When Rb3AgPu2Se6 (space group C2/m) is calculated with r²SCAN+rVV10, the magnetic moment is 0.00 μB per atom.